compound, system, theory, remark, net Ir deposition per ALD cycle at 200 °C [atoms/nm²]
"thermal ALD of Ir on Ir(111) from Ir(cod)Cp, then O2", "doses: 10 Pa for 2 s then 100 Pa for 10 s, with 5 s purges, cod: 1,5-cyclooctadiene", a mean-field microkinetic model on optB88-vdW//rev-vdW-DF2 (worse than guessing on published processes), "this model missed its lab check; the model has no sink for the precursor's carbon, so any that stays limits growth; no growth of Ir, with solid IrO2 favoured; that may be false, as this functional puts deposition too far uphill", 0.0084